Computed values

According to r2SCAN, N_O + F near the interface of amorphous Al<sub>2</sub>O<sub>3</sub> on amorphous InGaZnO<sub>4</sub> (0.2 angstroms inside the InGaZnO<sub>4</sub> (amorphous) from interface 1) (remark: one site in one model; not checked against measurements) has an E<sub>b</sub>(F) at constant q = 0 (vs. free F atom, E<sub>b</sub> > 0 means bound) of 2.77 eV and an E<sub>b</sub>(F) at constant q = -1 (vs. free F atom, E<sub>b</sub> > 0 means bound) of 2.67 eV.
At the r2SCAN level, a Si dangling bond (backed by two Si and one O) with added F near the interface of HfO2/nitrided SiO2 on Si(001) (depth 0.4 Å in the Si, upper (001) face against SiO<sub>2</sub>, interface 1) (remark: one site in one model; the site was built around H, so may be tight; a lower structure may be missing; not checked against measurements) shows an E<sub>b</sub>(F) at constant q = 0 (vs. free F atom, E<sub>b</sub> > 0 means bound) of 6.25 eV, an energy gained on binding a free fluorine atom when the Fermi level lies at the valence band maximum of silicon of 6.25 eV, a binding energy relative to an isolated F atom with the Fermi level at Si midgap (positive = bound) of 6.25 eV and a fluorine binding energy referenced to the free atom for a Fermi level at the silicon conduction band edge (positive when bound) of 6.25 eV.